{"formula": "Rb2Ag2ZrSe2Te2", "sg": "C2", "case": "neutral Se antisite on the Ag site (site 2 of 2), 36-atom cell", "xc": "LDA", "remark": "doubtful", "total magnetic moment per cell [Bohr magnetons]": 0.473, "largest on-site spin moment [Bohr magnetons]": 0.096}